Simulation summary

1. amorphous SiO2 surface with OH at an areal density of 4.1 nm⁻², surface O atom (bonded to Si, and to Si of the adsorbate; 0.3 Å below the adsorbate-free surface's top heavy atom; one of 2 alike) beside the adsorbed product of the step O-H* + O-SiHCl2* → (O)2SiHCl* + HCl (earlier: SiHCl3 binds at O-H and loses Cl as HCl), coverage 0.69 per nm²: r2SCAN on r2SCAN+rVV10 geometries (remark: one small patch, and a learned potential made the glass; the surface is metastable, as it has a lower form; the product may have lower forms) Bader charge of O (ground state) -1.61 e, Bader charge of O (with the core hole, counting its charge) -0.90 e, range of the initial-state O 1s shifts over the like atoms (highest less lowest) 0.14 eV